β-strontium disilicide (space group I4_1/amd), -3% biaxial strain in the (110) plane by PET-OMat-S (machine-learned potential) => E_strain 18.84 meV atom⁻¹, average in-plane stress (tensile positive) -4.570 GPa